According to r2SCAN+rVV10, Ag₂PdAuBr₆ in P1 has an Au-projected spin moment magnitude from a calculation with spin-orbit coupling of 0.32 μ_B.

At the r2SCAN+U level, Tl₃CuCd₂F₉ in C2/m shows a Cu-projected spin moment magnitude from a calculation with spin-orbit coupling of 0.81 μ_B.

At the DFT-r2SCAN level, SrNpTaO₆ in P-31c shows a Np-projected spin moment magnitude from a calculation with spin-orbit coupling of 1.67 μ_B and a net spin moment μS from a spin-orbit calculation of 1.85 μB per formula unit.

At the DFT-r2SCAN level, Fr₂KPdF₆ in I4/mmm shows a Pd-projected spin moment magnitude from a calculation with spin-orbit coupling of 0.60 μ_B.